compound; space group; case; theory; remark; result
tetragonal ScZrP2; P4/mmm; -; PBEsol; -; theoretical band gap 0.00 eV
hexagonal Nd2AuZnSi2; P-6m2; external pressure of 4 GPa; PBEsol; -; net moment 1.19 μB per atom
LaLuS3; Pnma; -; HSE06; -; "density 5.574 g/cm³; mean distance to the nearest neighbour 2.689 Å; lattice constant a 7.332 Å; lattice constant b 9.900 Å; lattice constant c 6.731 Å; mean distance from the S site to its first shell of neighbours 2.751 Å"
Ta2W5; R-3m; -; PET-OMAD-S (machine-learned potential); without LO-TO splitting; top optical phonon 196 cm⁻¹
rhombohedral In6AlAs6Sb; R3m; -; r2SCAN+D3(BJ); -; theoretical band gap 0.00 eV
tetragonal MoRu2Si; P4/mmm; -; LDA; -; density of states within about 0.4 eV of the Fermi level 0.626 states/eV per atom
orthorhombic Sn2GeSi; Pmm2; external pressure of 2 GPa; HSE06; -; theoretical band gap 0.00 eV
Cs2SiGeH6; Pm; on the lattice of Rb2SiGeH6; HSE06; -; theoretical band gap 2.65 eV